With DD-RSH-CAM, we obtain for yttrium incorporated on the arsenic sublattice in alpha-arsenic tritelluride in C2/m, no. 12 (Wyckoff letter i, multiplicity 4, bonded to 3 Te, mean bond length 2.67 Å) a distance from the Y atom to its nearest neighbour, Te (charge 0) of 3.04 Å and a displacement of the Y atom from the lattice site (charge 0) of 0.83 Å.